Computed values

Within DFT-LDA, As2Br2PtTa (No. 6) (remark: doubtful: it includes the strain energy of another functional's geometry) is found to have a formation energy from the elements of -0.43 eV per atom. Within r2SCAN+D4, Al4Se3S (P3m1) is found to have a formation energy from the elements of -0.87 eV per atom.